r2SCAN+rVV10 predicts that Mg/InP(110) (single adatom, bare surface) has a shortest distance to an P atom at the transition state of the lowest-barrier hop of 2.56 Å, a vertical distance above the clean surface's outermost atom at the saddle of the minimum-barrier hop of 0.75 Å, a Bader charge at the saddle point for the most favorable hop of 1.04 e and an absolute Hirshfeld spin moment of the adatom at the saddle point of the easiest hop of 0.00 μ_B.